First-principles data

## ScSeS (space group P21), (100) slab, 11.0-Å-thick slab
DFT (PBEsol) results
remark: doubtful: differences from other cells or methods may come from unequal k-meshes, smearings or other settings
surface energy per unit area: 0.65 J m⁻²

## Ba2RhNi (space group R3m), (11-20) slab, 8.5-Å-thick slab
DFT (PBEsol) results
surface energy per unit area: 0.72 J m⁻²